Computed values

When ordered AlSe$_{0.75}$S$_{0.25}$ (P3m1, No. 156) is calculated with MACE-MPA-0+D3(BJ) (machine-learned potential), the formation energy from the elements is -0.71 eV per atom.